Simulation summary

Neutral Zr on the Cu site in Sc$_{2}$ZrNiCu$_{2}$Al$_{3}$ in #38 (36-atom supercell, referenced to the pure elements) was studied in MACE-MPA-0 (machine-learned potential), where its ΔE$_{f}$ equals 2.23 eV.

Within vdW-DF3-opt1, the (110) surface plane of Ca$_{2}$Nb$_{2}$O$_{7}$ (calcium pyroniobate) in #12 (film thickness 5.5 Å) is found to have an electron affinity χ of 3.06 eV.

In experiments on undoped PbO2 (β, P42/mnm), the optical gap is 1.7 eV. Within HSE06, Pb-site Mg in β-lead dioxide (on 1 of 8 sublattice sites) is found to have a calculated width of the largest electronic gap close to E$_{F}$ of 0.387 eV, a calculated energy gap between occupied and unoccupied states of 0.387 eV, a total spin magnetic moment of the cell of 2 Bohr magnetons and a maximum local spin moment of 0.869 Bohr magnetons.

Within LDA, the (001) surface plane of CsAuSe$_{2}$S in #15 (film thickness 10.6 Å) (remark: doubtful: it includes the strain energy of another functional's geometry) is found to have a surface energy of 0.16 J m⁻².